DFT results

| Formula | Space group | Case | Theory | Remark | Result |
|---|---|---|---|---|---|
| antiperovskite Sc3AlC | Pm-3m | - | rev-vdW-DF2 | doubtful | average DOS within approximately ±0.2 eV of the Fermi level 0.203 states/eV per atom |
| cubic magnesium silicide | - | +1.2% uniaxial strain along [111] | DFT-PBEsol | - | energy difference ΔE with respect to the unstrained lattice 1.011 meV per atom; axial stress under uniaxial loading (tensile positive) 1.276 GPa |